Task: estimate the r2SCAN molecular dynamics result for one impact of a neutral 6.8 eV Xe atom on pristine Pt(111) (incident at 30° from the normal, on a line that passes 1.73 Å from Pt at the top and 1.21 Å from Pt at the top, slab at 0 K, depths below the host's highest atom, negative above it) (remark: one trajectory, not a mean).
Answer: slab kinetic energy at 119.4 fs 1.66 eV, slab kinetic energy at 161.4 fs 1.85 eV, slab kinetic energy at 197.4 fs 1.81 eV, slab kinetic energy at 233.4 fs 1.17 eV, slab kinetic energy at 305.4 fs 1.59 eV and slab kinetic energy at 341.4 fs 2.12 eV

Q: What does r2SCAN molecular dynamics give for one impact of a neutral 25 eV He atom on pristine W(100) (incident along the normal, on a line that passes 1.87 Å from W at the top and 0.60 Å from W 1.5 Å below the top, slab at 0 K, depths below the host's highest atom, negative above it) (remark: one trajectory, not a mean)?
A: The slab kinetic energy at 71.9 fs is 0.29 eV.